First-principles data

Q: What does r2SCAN meta-GGA give for near-interfacial V_O in an amorphous Al2O3/InGaZn4O7 bilayer, both layers amorphous (0.7 Å into the amorphous Al2O3 from interface 1, at a site bonded to 2 Al + 1 Zn) (remark: one site in one model; one charge is only metastable; includes a wider rearrangement of the stack; the same calculation in HSE06 missed its lab check)?
A: The transition level above valence band of amorphous InGaZn4O7 (+1/0) is 1.56 eV.

Q: What does HSE06 hybrid DFT give for near-interfacial V_O in an amorphous HfO2/InGaZn4O7 bilayer, both layers amorphous (1.8 Å into the amorphous InGaZn4O7 from interface 1) (remark: one site in one model; one charge is only metastable; the glass itself may hold the carrier; a lower structure may be missing; this method missed its lab check)?
A: The transition level above valence band of amorphous InGaZn4O7 (+2/0) is 3.05 eV.